Calculated properties

Task: estimate the r²SCAN+rVV10 result for LiInTe2 (space group P3m1).
Answer: static dielectric constant κ 23
In experiments on LiInTe2 (tetragonal, I-42d), the static permittivity is 7.9.

Q: What does DFT (r2SCAN) give for ZnBa2F6 (space group I4/mmm, no. 139)?
A: The static dielectric constant κ is 15.

Task: estimate the r²SCAN+rVV10 result for SnGeTe2 (space group P2_1/m, no. 11).
Answer: static dielectric constant κ 30

Task: estimate the r²SCAN+rVV10 result for α-stannous sulfide.
Answer: static dielectric constant κ 29
Experiment gives it a static permittivity of 32 (orthorhombic, distorted NaCl).

Task: estimate the DFT-PBEsol result for HfMgAc2O6 (space group P2_1/c, no. 14).
Answer: static dielectric constant κ 37

Task: estimate the r²SCAN+rVV10 result for BaThO3 (barium thorium oxide) (space group Imma, no. 74).
Answer: static dielectric constant κ 25

Q: What does r²SCAN+D4 give for VHgO3 (space group P-1, no. 2)?
A: The static dielectric constant κ is 15.

Q: What does DFT (r2SCAN) give for Na3LiWO5 (space group P-1)?
A: The static dielectric constant κ is 11.

Q: What does DFT (r2SCAN) give for Al3Na2KF12 (space group C2, no. 5)?
A: The static dielectric constant κ is 5.

Task: estimate the r²SCAN+rVV10 result for demicheleite-(I) (bismuth thioiodide) (space group Pnma, no. 62).
Answer: static dielectric constant κ 38

Q: What does r²SCAN+rVV10 give for SbS2 (space group C2/m)?
A: The static dielectric constant κ is 91.

Q: What does DFT (r2SCAN) give for Na3H3O2 (space group Cm, no. 8)?
A: The static dielectric constant κ is 11.

Q: What does r²SCAN+rVV10 give for Cd2Rb3Cl7 (space group I4/mmm, no. 139)?
A: The static dielectric constant κ is 10.

Q: What does r²SCAN+rVV10 give for Ag2IF·H2O (space group P21)?
A: The static dielectric constant κ is 9.

Q: What does DFT (r2SCAN) give for AlAgGeSe4 (space group I-4, no. 82)?
A: The static dielectric constant κ is 9.

Task: estimate the r²SCAN+rVV10 result for PbIBr (lead bromoiodide) (space group P2_1/m, no. 11).
Answer: static dielectric constant κ 18

Q: What does r²SCAN+rVV10 give for GaNaCs2Sb2 (space group Ibam, no. 72)?
A: The static dielectric constant κ is 12.

Task: estimate the r²SCAN+rVV10 result for SnIBr (tin(II) bromide iodide) (space group Pnma, no. 62).
Answer: static dielectric constant κ 30

Task: estimate the r²SCAN+rVV10 result for NaMgPO4 (space group P21/c).
Answer: static dielectric constant κ 5

Task: estimate the DFT (r2SCAN) result for PbZrO3 (lead zirconium oxide) (space group R3c, no. 161).
Answer: static dielectric constant κ 59
In experiments on PbZrO3 (Pbam), the static permittivity is 110.

Q: What does r²SCAN+rVV10 give for Bi2O2S (bismuth oxysulphide) (space group Pnnm, no. 58)?
A: The static dielectric constant κ is 216.

Q: What does DFT (r2SCAN) give for TiTh2CrN6 (space group R3, no. 146)?
A: The static dielectric constant κ is 74.

Task: estimate the r²SCAN+rVV10 result for Pb2GeS4 (space group P21).
Answer: static dielectric constant κ 33

Task: estimate the r²SCAN+rVV10 result for CsSrBr3 (cesium strontium bromide) (space group Pnma, no. 62).
Answer: static dielectric constant κ 7